[transition-state theory on optB88-vdW//r²SCAN+rVV10 (no better than guessing on published processes)] clean (111) surface of iridium in comparison with amorphous HfO2 bearing 6.7 OH per square nanometer, initial uptake of MoO2Cl2 with no inhibitor, precursor partial pressure 10 Pa (remark: r2SCAN+rVV10 missed its lab check on sticking probabilities; first steps on ideal surfaces, not a film's selectivity; one patch of a glass that a learned potential made; the limits are for a further step that takes 1 s or no time; this approach missed its lab check on selectivity; uptake on Ir(111) may be too high): lower limit of log10 of the uptake rate on Ir(111) over that on HfO2 (400 °C) = -3.9, lower limit of log10 of the uptake rate on Ir(111) over that on HfO2 (550 °C) = -6.3, upper limit of log10 of the uptake rate on Ir(111) over that on HfO2 (400 °C) = 0.0, upper limit of log10 of the uptake rate on Ir(111) over that on HfO2 (550 °C) = 0.1